Calculated properties

SnO (space group P4/nmm, #129), litharge structure, in tension along [001], other stresses relaxed | r²SCAN+rVV10 | strain energy (at 1% tensile strain) 0.2 meV/atom | strain energy (at 2.5% tensile strain) 1.1 meV/atom | strain energy (at 5% tensile strain) 4.0 meV/atom | strain energy (at 5.6% tensile strain) 4.8 meV/atom | strain energy (at 6.2% tensile strain) 5.7 meV/atom | strain energy (at 7.5% tensile strain) 7.8 meV/atom
PtAl$_2$ (space group Fm$\bar{3}$m, #225), CaF2-type, under uniaxial tensile stress along [210] | r2SCAN meta-GGA | strain energy (at 1% tensile strain) 0.6 meV/atom | strain energy (at 2.5% tensile strain) 3.8 meV/atom | strain energy (at 5% tensile strain) 15.2 meV/atom | strain energy (at 7.5% tensile strain) 33.8 meV/atom
Mo$_5$Si$_3$ (space group I4/mcm, #140), W$_5$Si$_3$ prototype, fully relaxed shear in the (110)[1$\bar{1}$1] slip system | r2SCAN meta-GGA | strain energy (at 21% shear strain) 212.5 meV/atom | strain energy (at 24.5% shear strain) 271.6 meV/atom | strain energy (at 26.2% shear strain) 301.6 meV/atom
VAl3 (space group I4/mmm), D022 structure, in shear on (001) along [010], other stresses relaxed | r2SCAN meta-GGA (remark: past the first instability in r2SCAN) | strain energy (at 24.5% shear strain) 252.9 meV/atom | strain energy (at 26.8% shear strain) 288.6 meV/atom | strain energy (at 28% shear strain) 307.7 meV/atom | strain energy (at 29.8% shear strain) 332.1 meV/atom
Ru (space group P63/mmc), ordered alloy with Ca on 1 of 16 Ru sites, neutral Ru15Ca cell of symmetry P-6m2, in tension along [0001], other stresses relaxed | r2SCAN meta-GGA (remark: run without spin, though a magnetic state lies lower at the highest stress) | strain energy (at 1% tensile strain) 1.7 meV/atom | strain energy (at 2.5% tensile strain) 10.7 meV/atom | strain energy (at 5% tensile strain) 40.0 meV/atom | strain energy (at 7.5% tensile strain) 82.6 meV/atom | strain energy (at 10% tensile strain) 133.4 meV/atom | strain energy (at 12.5% tensile strain) 188.5 meV/atom
ZrN (space group Fm$\bar{3}$m, #225), [110] compression with full transverse and shear relaxation | r2SCAN meta-GGA | strain energy (at 0.8% compressive strain) 0.9 meV/atom | strain energy (at 2% compressive strain) 5.5 meV/atom | strain energy (at 4% compressive strain) 22.9 meV/atom | strain energy (at 6% compressive strain) 54.0 meV/atom | strain energy (at 8% compressive strain) 101.0 meV/atom | strain energy (at 10% compressive strain) 165.1 meV/atom
In (space group I4/mmm, #139), body-centered tetragonal, relaxed shear in the (011)[11$\bar{1}$] system | r2SCAN meta-GGA (remark: in r2SCAN the structure is unstable, or nearly so, even before it's strained) | strain energy (at 1.4% shear strain) 0.1 meV/atom | strain energy (at 2.4% shear strain) 0.2 meV/atom | strain energy (at 3% shear strain) 0.3 meV/atom | strain energy (at 3.5% shear strain) 0.4 meV/atom | strain energy (at 3.9% shear strain) 0.5 meV/atom | strain energy (at 4.4% shear strain) 0.6 meV/atom
CoAl (space group Pm$\bar{3}$m, #221), uniaxial deformation normal to the (110) planes, Poisson effect suppressed | r2SCAN meta-GGA (remark: run without spin, though a magnetic state lies lower at the highest stress) | strain energy (at 1.2% tensile strain) 1.8 meV/atom | strain energy (at 3% tensile strain) 11.5 meV/atom | strain energy (at 6% tensile strain) 43.9 meV/atom | strain energy (at 9% tensile strain) 92.7 meV/atom | strain energy (at 12% tensile strain) 154.2 meV/atom
WS$_2$ (space group P6$_3$/mmc, #194), 2H phase, stretched in the [10$\bar{1}$0] direction, transverse and shear stresses relaxed | r²SCAN+rVV10 | strain energy (at 1% tensile strain) 1.3 meV/atom | strain energy (at 2.5% tensile strain) 8.1 meV/atom | strain energy (at 5% tensile strain) 30.7 meV/atom | strain energy (at 7.5% tensile strain) 65.6 meV/atom | strain energy (at 10% tensile strain) 110.7 meV/atom | strain energy (at 12.5% tensile strain) 164.2 meV/atom
CoSi (space group P2$_1$3, #198), B20 structure, (001)[110] shear, other stresses relaxed | r2SCAN meta-GGA | strain energy (at 21% shear strain) 173.5 meV/atom | strain energy (at 24.5% shear strain) 226.9 meV/atom
Mo (space group Im-3m), ordered alloy with In on 1 of 16 Mo sites, neutral Mo15In cell of symmetry Pm-3m, in tension along [100], other stresses relaxed | r2SCAN meta-GGA | strain energy (at 12.5% tensile strain) 180.9 meV/atom | strain energy (at 15% tensile strain) 234.4 meV/atom
W (space group Im$\bar{3}$m, #229), ordered alloy with magnesium at a site fraction x = 1/16 on the tungsten sublattice, W$_{15}$Mg cell in Pm-3m, no net charge, uniaxial-stress tension in [100], other stress components zero | r2SCAN meta-GGA | strain energy (at 15% tensile strain) 265.7 meV/atom | strain energy (at 17.5% tensile strain) 328.0 meV/atom | strain energy (at 20% tensile strain) 387.1 meV/atom
Sb$_2$Te$_3$ (space group R$\bar{3}$m, #166), tetradymite structure, [10$\bar{1}$0] tension, transverse and shear stresses relaxed | r²SCAN+rVV10 (remark: past the first instability in r2SCAN+rVV10) | strain energy (at 7.5% tensile strain) 29.5 meV/atom | strain energy (at 10% tensile strain) 49.3 meV/atom | strain energy (at 11.2% tensile strain) 59.9 meV/atom | strain energy (at 12.5% tensile strain) 70.5 meV/atom | strain energy (at 15% tensile strain) 92.4 meV/atom | strain energy (at 17.5% tensile strain) 116.0 meV/atom
GaSb (space group F$\bar{4}$3m, #216), tensile loading in the [100] direction, uniaxial stress state | r2SCAN meta-GGA | strain energy (at 1% tensile strain) 0.6 meV/atom | strain energy (at 2.5% tensile strain) 3.6 meV/atom | strain energy (at 5% tensile strain) 14.6 meV/atom | strain energy (at 7.5% tensile strain) 33.0 meV/atom | strain energy (at 10% tensile strain) 58.5 meV/atom | strain energy (at 12.5% tensile strain) 90.7 meV/atom
SiC (space group F$\bar{4}$3m, #216), (110) biaxial tension, equal in-plane strains, zero out-of-plane normal stress | r2SCAN meta-GGA | strain energy (at 0.8% biaxial strain) 2.4 meV/atom | strain energy (at 2% biaxial strain) 14.6 meV/atom | strain energy (at 4% biaxial strain) 56.3 meV/atom | strain energy (at 6% biaxial strain) 121.7 meV/atom | strain energy (at 8% biaxial strain) 207.4 meV/atom | strain energy (at 10% biaxial strain) 310.1 meV/atom
Al$_3$Sc (space group Pm$\bar{3}$m, #221), Cu3Au-type (L1_2) structure, compressive loading along [111], other stress components fully relaxed | r2SCAN meta-GGA | strain energy (at 12% compressive strain) 188.6 meV/atom
RuSi (space group Pm$\bar{3}$m, #221), hydrostatic tensile loading | r2SCAN meta-GGA (remark: past the first instability in r2SCAN) | strain energy (at 6% mean linear strain) 278.6 meV/atom | strain energy (at 8% mean linear strain) 461.6 meV/atom | strain energy (at 10% mean linear strain) 672.4 meV/atom | strain energy (at 12% mean linear strain) 902.8 meV/atom | strain energy (at 14% mean linear strain) 1146.9 meV/atom | strain energy (at 16% mean linear strain) 1399.7 meV/atom
Ge (space group Fd$\bar{3}$m, #227), ordered alloy with selenium at a site fraction x = 1/16 on the germanium sublattice, Ge$_{15}$Se (F$\bar{4}$3m), uncharged cell, pure shear stress on (111) along [11$\bar{2}$], other stresses zero | r2SCAN meta-GGA | strain energy (at 1.4% shear strain) 0.3 meV/atom | strain energy (at 3.5% shear strain) 2.2 meV/atom | strain energy (at 7% shear strain) 7.7 meV/atom | strain energy (at 10.5% shear strain) 16.0 meV/atom | strain energy (at 14% shear strain) 26.9 meV/atom | strain energy (at 17.5% shear strain) 40.4 meV/atom
Ni$_3$Si (space group Pm$\bar{3}$m, #221), Cu3Au-type (L1_2), tensile loading in the [111] direction, zero transverse and shear stresses | r2SCAN meta-GGA (remark: past the first instability in r2SCAN) | strain energy (at 10% tensile strain) 95.0 meV/atom | strain energy (at 12.5% tensile strain) 138.9 meV/atom | strain energy (at 15% tensile strain) 187.1 meV/atom | strain energy (at 17.5% tensile strain) 237.9 meV/atom | strain energy (at 20% tensile strain) 289.7 meV/atom | strain energy (at 22.5% tensile strain) 342.0 meV/atom
AlN (space group P6$_3$mc, #186), ordered alloy with antimony at a site fraction x = 1/8 on the nitrogen sublattice, wurtzite, charge-neutral Al$_8$N$_7$Sb supercell, space group P3m1, (10$\bar{1}$0)[$\bar{1}$2$\bar{1}$0] shear, other stress components relaxed | r2SCAN meta-GGA | strain energy (at 1.4% shear strain) 0.7 meV/atom | strain energy (at 3.5% shear strain) 4.2 meV/atom | strain energy (at 7% shear strain) 16.5 meV/atom | strain energy (at 10.5% shear strain) 35.9 meV/atom | strain energy (at 14% shear strain) 60.4 meV/atom | strain energy (at 17.5% shear strain) 86.3 meV/atom
GeTe (space group R3m), polar rhombohedral structure, in tension along [10-11], other stresses relaxed | r2SCAN meta-GGA | strain energy (at 1% tensile strain) 0.3 meV/atom | strain energy (at 2.5% tensile strain) 1.5 meV/atom | strain energy (at 5% tensile strain) 5.2 meV/atom | strain energy (at 7.5% tensile strain) 10.3 meV/atom | strain energy (at 10% tensile strain) 16.3 meV/atom | strain energy (at 12.5% tensile strain) 22.9 meV/atom
GaAs (space group F$\bar{4}$3m, #216), ordered alloy with bismuth at a site fraction x = 1/8 on the arsenic sublattice, Ga$_8$As$_7$Bi (F$\bar{4}$3m), uncharged cell, pure shear stress on (111) along [11$\bar{2}$], other stresses zero | r2SCAN meta-GGA | strain energy (at 1.4% shear strain) 0.5 meV/atom | strain energy (at 3.5% shear strain) 3.3 meV/atom | strain energy (at 7% shear strain) 12.2 meV/atom | strain energy (at 10.5% shear strain) 26.3 meV/atom | strain energy (at 14% shear strain) 44.7 meV/atom | strain energy (at 17.5% shear strain) 66.7 meV/atom
Rh (space group Fm$\bar{3}$m, #225), pure shear stress on the (110) plane in the [1$\bar{1}$0] direction | r2SCAN meta-GGA (remark: run without spin, though a magnetic state lies lower at the highest stress; past the first instability in r2SCAN) | strain energy (at 17.5% shear strain) 150.2 meV/atom | strain energy (at 21% shear strain) 207.3 meV/atom | strain energy (at 22.5% shear strain) 232.5 meV/atom | strain energy (at 24.5% shear strain) 267.3 meV/atom | strain energy (at 28% shear strain) 325.3 meV/atom
Sn (space group I41/amd), white-tin-type structure, in tension along [001], other stresses relaxed | r2SCAN meta-GGA | strain energy (at 1% tensile strain) 0.6 meV/atom | strain energy (at 2.5% tensile strain) 3.6 meV/atom